formula	symmetry	case	functional	result	observed
Cd2ZnTe3	Imm2	+0.75% uniaxial strain along [001]	MACE-MPA-0 (machine-learned potential)	minimum optical phonon frequency ω_min at the Γ point (imaginary modes negative) 35.87 cm⁻¹	-
PdFe3	Fm-3m	-	PET-OMat-S (machine-learned potential)	minimum optical phonon frequency ω_min at the Γ point (imaginary modes negative) 194.4 cm⁻¹	-
Cd4SSeTe2	Pm	+3% isotropic strain within the (001) plane	GGA-PBEsol	minimum optical phonon frequency ω_min at the Γ point (imaginary modes negative) 28.78 cm⁻¹	-
ordered W0.5Mo0.5	Cmme	-2% isotropic strain within the (010) plane	GGA-PBE	minimum optical phonon frequency ω_min at the Γ point (imaginary modes negative) 107.9 cm⁻¹	-
ZrTaMo2Si4	Pmm2	-	PET-OMat-S (machine-learned potential)	minimum optical phonon frequency ω_min at the Γ point (imaginary modes negative) -52.16 cm⁻¹	-
Y2InGaSe6	P-3m1	-	PET-MAD-S 1.6 (machine-learned potential)	minimum optical phonon frequency ω_min at the Γ point (imaginary modes negative) -45.14 cm⁻¹	-
ordered Al0.75In0.25	Pm-3m	-	r²SCAN	minimum optical phonon frequency ω_min at the Γ point (imaginary modes negative) 92.73 cm⁻¹	-
CuAl5	Pmmn	-	EAM (force field)	minimum optical phonon frequency ω_min at the Γ point (imaginary modes negative) 51.67 cm⁻¹	-
W2MoCrN4	P3m1	-	SevenNet-0 (machine-learned potential)	minimum optical phonon frequency ω_min at the Γ point (imaginary modes negative) 32.53 cm⁻¹	-
β-beryllium oxide	-	-2% isotropic strain within the (001) plane	GGA-PBEsol	minimum optical phonon frequency ω_min at the Γ point (imaginary modes negative) 169.5 cm⁻¹; direction-averaged optical dielectric constant 3.048	unstrained BeO (P63mc): electronic permittivity = 2.9 (square of refractive index)
Al2InGaO6	P-3m1	-	GGA-PBEsol	minimum optical phonon frequency ω_min at the Γ point (imaginary modes negative) 97.76 cm⁻¹; direction-averaged optical dielectric constant 3.896; direction-averaged n(0) 1.974; Δn (ne − no) -0.068	-
YScInN3	Imm2	+1.8% shear strain between [001] and [100]	GGA-PBEsol	minimum optical phonon frequency ω_min at the Γ point (imaginary modes negative) 117.8 cm⁻¹; direction-averaged optical dielectric constant 9.523; direction-averaged n(0) 3.086	-
HfSiO4	Cmmm	-1.2% biaxial strain in the (001) plane	GGA-PBE	minimum optical phonon frequency ω_min at the Γ point (imaginary modes negative) 134.5 cm⁻¹	-
NaAlSi	P4/nmm	+1.5% uniaxial strain along [001]	GGA-PBEsol	minimum optical phonon frequency ω_min at the Γ point (imaginary modes negative) 105.9 cm⁻¹	-
Sn2ZrHfO6	R3m	-	MACE-MPA-0 (machine-learned potential)	minimum optical phonon frequency ω_min at the Γ point (imaginary modes negative) 60.66 cm⁻¹	-
CrVP2	Imm2	-	MACE-MPA-0 (machine-learned potential)	minimum optical phonon frequency ω_min at the Γ point (imaginary modes negative) 170.7 cm⁻¹	-